- anatase TiO2(001) hydroxylated to 4.7 terminal OH groups/nm², Ti atom (in C2H8NOTi; bonded to O and N, and to 2 O of the surface) of the adsorbed product of the step (O)2Ti(NMe2)2* + H2O → (O)2Ti(NMe2)(OH)* + HNMe2 (earlier: Ti(NMe2)4 binds at O-H and loses NMe2 as HNMe2, then the grafted group loses NMe2 as HNMe2 to another O-H), surface coverage 0.78 nm⁻²: r2SCAN ΔSCF on r2SCAN+rVV10 geometries (remark: its lab check passed, but had no case like this; the real surface's full reconstruction is left out; one NMe2 had taken a further hydrogen beforehand, which the equation doesn't show; the product may have lower forms; less sure for a transition metal in a compound) initial-state part of the Ti 2p3/2 shift (relative to the substrate's own line) -0.80 eV